First-principles data

compound	symmetry	case	theory	remark	result
VPd12	Im-3	Zn substituting for Pd, 1 in 24	HSE06	-	density of electronic states g(E) within roughly 0.4 eV on either side of the Fermi level 0.692 states/eV per atom
Cu2YLaSi2 (11-20) surface	P-3m1	6.2 Å film	r2SCAN	doubtful: the cells may differ in a second way, such as a distortion that only some of them made, so their differences needn't come from the stated change	density of electronic states g(E) within roughly 0.2 eV on either side of the Fermi level 0.733 states/eV per atom